Simulation summary

| Compound | System | Functional | Remark | Result |
|---|---|---|---|---|
| clean β-Ga₂O₃(010) slab | surface Ga atom (bonded to 3 O, and to Cl of the adsorbate; 0.1 Å below the adsorbate-free surface's top heavy atom; one of 4 alike) beside reacted SiCl4 (split into Cl2Si (on O) and 2 × Cl (on Ga)), adsorbed at a surface density of 0.73 × 10¹⁴ per cm² | r2SCAN ΔSCF on r2SCAN+rVV10 geometries | its lab check passed, but had no case like this; the surface is metastable, as it has a lower form; other products may be lower | Ga 2p3/2 CLS relative to the substrate component 0.42 eV; Ga 2p3/2 CLS in the initial-state approximation, relative to the substrate peak 0.48 eV; screening component of the substrate-referenced gallium 2p3/2 binding-energy shift -0.06 eV |
| bare, unpassivated (101̄0) GaN | surface Ga atom (bonded to 3 N, and to Co of the adsorbate; 0.1 Å above the adsorbate-free surface's top heavy atom) beside intact adsorbed CoCp(CO)2, adsorbed at a surface density of 1.01 × 10¹⁴ per cm² | HSE06 ΔSCF on r2SCAN+rVV10 geometries | its lab check passed, but had no case like this | Ga 2p3/2 CLS relative to the substrate component 0.54 eV |
| bare, unpassivated (110) GaAs | surface Ga atom (bonded to 3 As, and to F of the adsorbate; 2.4 Å below the adsorbate-free surface's top heavy atom) beside reacted ClF3 (split into Cl (on As), F (on As) and 2 × F (on Ga)), adsorbed at a surface density of 0.74 × 10¹⁴ per cm² | r2SCAN ΔSCF on r2SCAN+rVV10 geometries | its lab check passed, but had no case like this; other products may be lower | Ga 2p3/2 CLS relative to the substrate component 0.50 eV; Ga 2p3/2 CLS in the initial-state approximation, relative to the substrate peak 0.15 eV; screening component of the substrate-referenced gallium 2p3/2 binding-energy shift 0.35 eV |